Computed values

InN (0001) face covered with adsorbed hydrogen, reaction N2H4(g) + H* → N2H3* + H2(g) (exchange with a surface group; the molecule's H atom bonds to the surface group's H atom, and the rest of the molecule stays on the surface) at a surface In atom, H on three top atoms in four, 1.30 nm² cell | rev-vdW-DF2//r²SCAN+rVV10 (remark: not checked against measurements; other bonds change too) | activation energy from the adsorbed state: 0.79 eV | transition state energy with respect to the isolated reactants: -0.92 eV | reverse barrier (from the adsorbed state): 0.67 eV | overall kinetic barrier for reaction and desorption (largest cumulative climb between any state and a later one): 0.79 eV
hexagonal La2O3 (space group P-3m1), Sb dopant on a La site (SbLa), charge +1, spin 1/2, about C3v symmetry | PBEsol on HSE06 geometries (remark: this charge is never the stable one) | spin population summed over all La atoms: 0.04 electrons | spin population summed over all O atoms: 0.62 electrons | spin population summed over all Sb atoms: 0.33 electrons
BaF2 (111), reaction Ba* + 2 F* + CO(g) → Ba vacancy + BaF2(CO)(g) at a top Ba atom (originally bonded to 7 F), 1.48 nm² cell | r²SCAN+rVV10 (remark: not checked against measurements) | overall reaction energy, normalized per atom removed: 5.73 eV
Hf(NH3)I* → Hf(NH2)I* + H* on Hf/N-terminated HfN(100) | RPBE//rev-vdW-DF2 (remark: this method puts whole depositions too far uphill) | reaction energy with each species adsorbed separately: -1.54 eV
Ru (space group P63/mmc), cleavage fracture on a (0001) plane decorated with Sn_Ru substitutional defects, 3.95 Sn per nm² or 1 per 4 primitive cells of the plane, neutral cell, cut between atomic planes 2.13 Å apart | r²SCAN (remark: r2SCAN probably overstates the clean faces' magnetism) | normal traction Tn at rigid opening δ = 2.2 Å: 5.73 GPa
cubic GaAs, defect pair of a Be dopant on a Ga site and As on the Ga site (BeGa–AsGa), charge -1, atom: Be with 4 As at 2.29 Å, part of the defect | r²SCAN | net Bader charge on Be in the ground state: 1.54 e
CoAl intermetallic (space group Pm-3m), (211)-oriented surface, 16.1 Å slab, with a stepped cut in a cell of 4.88 × 7.98 Å | r²SCAN | WF: 4.69 eV
amorphous ternary oxide containing indium and zinc in a mole ratio of 1 to 3, O atom (bonded to 1 In and 3 Zn; 3.84 Å from the defect) at interstitial H (charge +1; as a hydroxyl; nearest metals Zn at 2.4 Å, Zn at 2.4 Å, Zn at 2.6 Å, In at 2.6 Å and In at 2.9 Å) | LAK on r²SCAN geometries (remark: such values missed their lab check; a learned potential made the glass) | NQCC C_Q for ¹⁷O: 1.25 MHz
sinoite (Si2N2O), defect pair of O on the N site and N on the O site (ON–NO), in its lowest form at each charge | r²SCAN (remark: not checked against measurements) | ΔV_rel (q = -2, EF = EV): 3.5 Å^3 | relaxation volume for q = -2, EF at the CBM: -17.8 Å^3 | strain derivative of the defect formation energy, dE_f/dε, for biaxial tension in the (001) plane, q = -2, EF at the VBM: 22 meV/% | slope of defect formation energy vs. tensile strain, uniaxial stress along [100], charge -2, Fermi level at the valence band edge: 37 meV/%
amorphous ternary oxide containing indium and gallium in a mole ratio of 1 to 5, O atom (bonded to 2 In and 2 Ga at 1.89 to 2.29 Å), defect-free, quenched sample 6 | r²SCAN (remark: such values missed their lab check; a learned potential made the glass) | NQCC C_Q for ¹⁷O: -2.07 MHz | η (EFG): 0.82
non-crystalline In–Ga–Zn oxide with [In]:[Ga]:[Zn] = 5:1:6, H atom (of a hydroxyl; nearest O at 0.972 and 2.47 Å; its O has Zn at 2.02 Å (which has 4 O), In at 2.12 Å (5 O), In at 2.37 Å (6 O); H at 1.73 Å) at two interstitial H from a split H2 (charge 0; as one H on metal and a hydroxyl; the metals nearest to either H are Zn at 1.7 Å, Zn at 1.8 Å, In at 2.7 Å, Zn at 2.7 Å and Zn at 2.7 Å) | LAK on r²SCAN geometries (remark: such values missed their lab check, which had only other elements; a learned potential made the glass) | C_Q (e²qQ/h) of ²H: 0.279 MHz | η (EFG): 0.01
amorphous ternary oxide containing indium and zinc in a mole ratio of 2 to 1, O atom (neighbours In at 2.10 Å (which has 5 O), In at 2.12 Å (4 O), Zn at 2.18 Å (4 O), In at 2.27 Å (5 O); 2.89 Å from the defect) at an O vacancy (charge 0; the missing O was bonded to 3 In and 1 Zn; nearest metals In at 1.2 Å, In at 2.2 Å, In at 2.4 Å, Zn at 2.6 Å and In at 3.6 Å) | HSE06 on r²SCAN geometries (remark: such values missed their lab check; a learned potential made the glass; it may ionize in a larger cell) | NQCC C_Q for ¹⁷O: 1.91 MHz | η (EFG): 0.62